First-principles data

When the B_Si-Hᵢ complex in 4H-silicon carbide (lowest-energy configuration for each charge state) is calculated with DD-r2SCAN (remark: not checked against measurements), the lowest principal value of the force dipole tensor at defect charge q = -1, Fermi level at the top of the valence band (positive when it dilates the crystal) is -8.9 eV, the middle of the three eigenvalues of the elastic dipole P, charge state q = -1, Fermi level pinned at the VBM, P > 0 for expansion is -8.9 eV and the largest principal value of the elastic dipole tensor in charge state -1 with the Fermi level at the VBM (positive for lattice expansion) is 15.9 eV. When a vacancy of Al next to interstitial H in wurtzite AlN (P63mc) (in its lowest form at each charge) is calculated with r²SCAN (remark: not checked against measurements), the lowest principal value of the force dipole tensor at defect charge q = -1, Fermi level at the top of the valence band (positive when it dilates the crystal) is -4.6 eV, the middle of the three eigenvalues of the elastic dipole P, charge state q = -1, Fermi level pinned at the VBM, P > 0 for expansion is 8.0 eV and the largest principal value of the elastic dipole tensor in charge state -1 with the Fermi level at the VBM (positive for lattice expansion) is 9.7 eV. We ran HSE06 on the Mg_Zr-Vac_O complex in monoclinic zirconium dioxide (lowest-energy configuration for each charge state) (remark: the supercell may bias an open shell's anisotropy; not checked against measurements) and found that its lowest principal value of the force dipole tensor at defect charge q = -1, Fermi level at the top of the valence band (positive when it dilates the crystal) is -5.3 eV, its middle of the three eigenvalues of the elastic dipole P, charge state q = -1, Fermi level pinned at the VBM, P > 0 for expansion is -5.0 eV and its largest principal value of the elastic dipole tensor in charge state -1 with the Fermi level at the VBM (positive for lattice expansion) is 2.3 eV. We ran DD-r2SCAN on Mg on Hf's site next to a vacancy of O in monoclinic HfO2 (P21/c) (in its lowest form at each charge) (remark: not checked against measurements) and found that its minimum principal component of the elastic dipole tensor for q = 0 (positive = expansive) is -6.7 eV, its P_2 (q = 0), elastic dipole tensor eigenvalue with P_1 ≤ P_2 ≤ P_3 (positive for expansion) is -2.6 eV and its P_1 in the 0 charge state (elastic dipole principal values ordered P_1 ≥ P_2 ≥ P_3, positive for dilatation of the crystal) is 1.6 eV. When interstitial O in diamond cubic Si (Fd-3m) (in the lowest form on its migration path) is calculated with HSE06 (remark: the same calculation in r2SCAN missed its lab check), the minimum principal component of the elastic dipole tensor for q = 0 (positive = expansive) is 2.6 eV, the P_2 (q = 0), elastic dipole tensor eigenvalue with P_1 ≤ P_2 ≤ P_3 (positive for expansion) is 2.6 eV and the P_1 in the 0 charge state (elastic dipole principal values ordered P_1 ≥ P_2 ≥ P_3, positive for dilatation of the crystal) is 17.9 eV. We ran DD-r2SCAN on the C_N-Vac_N complex in beta-silicon nitride (lowest-energy configuration for each charge state) (remark: the supercell may bias an open shell's anisotropy; not checked against measurements) and found that its lowest principal value of the force dipole tensor at defect charge q = -1, Fermi level at the top of the valence band (positive when it dilates the crystal) is -9.2 eV, its middle of the three eigenvalues of the elastic dipole P, charge state q = -1, Fermi level pinned at the VBM, P > 0 for expansion is 3.9 eV and its largest principal value of the elastic dipole tensor in charge state -1 with the Fermi level at the VBM (positive for lattice expansion) is 10.1 eV. We ran PBEsol on Ruᵢ in alpha-aluminum oxide (in the lowest-energy configuration along its migration path) (remark: a rival form or path lies close; the supercell may bias an open shell's anisotropy; not checked against measurements) and found that its lowest principal value of the force dipole tensor at defect charge q = +1, Fermi level at the top of the valence band (positive when it dilates the crystal) is 17.7 eV, its middle of the three eigenvalues of the elastic dipole P, charge state q = +1, Fermi level pinned at the VBM, P > 0 for expansion is 19.7 eV and its largest principal value of the elastic dipole tensor in charge state +1 with the Fermi level at the VBM (positive for lattice expansion) is 34.6 eV. When the Vac_Ga-Fᵢ complex in wurtzite gallium(III) nitride (lowest-energy configuration for each charge state) is calculated with HSE06 (remark: not checked against measurements), the lowest principal value of the force dipole tensor at defect charge q = -2, Fermi level at the top of the valence band (positive when it dilates the crystal) is 8.5 eV, the middle of the three eigenvalues of the elastic dipole P, charge state q = -2, Fermi level pinned at the VBM, P > 0 for expansion is 9.8 eV and the largest principal value of the elastic dipole tensor in charge state -2 with the Fermi level at the VBM (positive for lattice expansion) is 13.5 eV. We ran r²SCAN on Mnᵢ in β-gallium(III) oxide (in the lowest-energy configuration along its migration path) (remark: a rival form or path lies close; the supercell may bias an open shell's anisotropy; not checked against measurements) and found that its lowest principal value of the force dipole tensor at defect charge q = +3, Fermi level at the top of the valence band (positive when it dilates the crystal) is 15.1 eV, its middle of the three eigenvalues of the elastic dipole P, charge state q = +3, Fermi level pinned at the VBM, P > 0 for expansion is 18.0 eV and its largest principal value of the elastic dipole tensor in charge state +3 with the Fermi level at the VBM (positive for lattice expansion) is 22.4 eV.